Formula  Space group  Method  Result
tetragonal In2Ga5Sb7  I-4m2  GGA-PBEsol  isotropic shear modulus μ (Hill approximation) 26.22 GPa; polycrystalline Young's modulus (Hill) 66.58 GPa; elastic constant C11 86.77 GPa; elastic constant C12 21.74 GPa; elastic constant C13 36.07 GPa; elastic constant C33 72.59 GPa
tetragonal Ti4Cd3Hg  I4/mmm  MACE-MPA-0 (machine-learned potential)  isotropic shear modulus μ (Hill approximation) 39.69 GPa; polycrystalline Young's modulus (Hill) 104.5 GPa; elastic constant C11 138.6 GPa; elastic constant C12 56.59 GPa; elastic constant C13 85.59 GPa; elastic constant C33 125.0 GPa
cubic Rb2NaHgF6  Fm-3m  GGA-PBEsol  isotropic shear modulus μ (Hill approximation) 8.12 GPa; polycrystalline Young's modulus (Hill) 22.75 GPa; elastic constant C11 43.10 GPa; elastic constant C12 35.49 GPa; elastic constant C44 13.41 GPa; νH 0.400
tetragonal AgHg2BTe4  I-4  GGA-PBEsol  isotropic shear modulus μ (Hill approximation) 17.60 GPa; polycrystalline Young's modulus (Hill) 47.41 GPa; elastic constant C11 67.83 GPa; elastic constant C12 42.99 GPa; elastic constant C13 44.91 GPa; elastic constant C33 64.03 GPa
tetragonal NaLiSrSiO4  I-4  MACE-MPA-0 (machine-learned potential)  isotropic shear modulus μ (Hill approximation) 42.25 GPa; polycrystalline Young's modulus (Hill) 108.2 GPa; ω_max(Γ) of the simulation cell 835.3 cm-1; alloy formation enthalpy from the I-42m parent compounds Li2SrSiO4 and Na2SrSiO4 -12.40 meV atom⁻¹; νH 0.280; vL (polycrystal) 6.297 km/s
MgSc2In  Cmcm  PET-OMAD-S (machine-learned potential)  isotropic shear modulus μ (Hill approximation) 30.91 GPa; polycrystalline Young's modulus (Hill) 78.94 GPa; νH 0.277; vL (polycrystal) 4.794 km/s; polycrystalline transverse sound velocity 2.662 km/s; elastic Debye temperature θD 316.0 K
trigonal In2Al4P3Sb3  P3m1  PET-OMAD-S (machine-learned potential)  isotropic shear modulus μ (Hill approximation) 28.24 GPa; polycrystalline Young's modulus (Hill) 72.98 GPa; elastic constant C11 101.9 GPa; elastic constant C12 38.76 GPa; elastic constant C13 33.95 GPa; elastic constant C33 110.2 GPa
tetragonal PbSi6C7  I-4m2  GGA-PBEsol  isotropic shear modulus μ (Hill approximation) 152.0 GPa; polycrystalline Young's modulus (Hill) 364.1 GPa; elastic constant C11 448.4 GPa; elastic constant C12 29.64 GPa; elastic constant C13 128.1 GPa
epsilon-Fe2N-type divanadium carbide  -  PET-OMat-S (machine-learned potential)  isotropic shear modulus μ (Hill approximation) 107.3 GPa; polycrystalline Young's modulus (Hill) 279.9 GPa; elastic constant C11 376.6 GPa; elastic constant C12 177.4 GPa; elastic constant C13 162.2 GPa; elastic constant C33 384.8 GPa
tetragonal Sc2RhZn  P4/mmm  MACE-MPA-0 (machine-learned potential)  isotropic shear modulus μ (Hill approximation) 43.26 GPa; polycrystalline Young's modulus (Hill) 111.0 GPa; elastic constant C11 127.1 GPa; elastic constant C12 67.79 GPa; elastic constant C13 59.87 GPa; elastic constant C33 139.3 GPa
rhombohedral RbOsF6  R-3  GGA-PBEsol  isotropic shear modulus μ (Hill approximation) 6.94 GPa; polycrystalline Young's modulus (Hill) 17.34 GPa; elastic constant C11 22.63 GPa; elastic constant C12 6.43 GPa; elastic constant C13 4.93 GPa; elastic constant C33 25.84 GPa
cubic K2HfNbO6  Fm-3m  PET-OMAD-S (machine-learned potential)  isotropic shear modulus μ (Hill approximation) 88.86 GPa; polycrystalline Young's modulus (Hill) 224.9 GPa; elastic constant C11 358.4 GPa; elastic constant C12 60.84 GPa; elastic constant C44 62.09 GPa; νH 0.266